{"formula": "germanium telluride (GeTe)", "sg": "R3m, rhombohedral", "case": "polar rhombohedral structure, shear on the (10-11) plane along [-12-10], other stress components relaxed", "xc": "r²SCAN", "minimum Ge–Te distance at maximum stress among atoms that are neighbors in the unstrained crystal [Å]": 2.77, "maximum Ge–Te bond length at peak stress (bonds as defined in the unstrained crystal) [Å]": 3.35}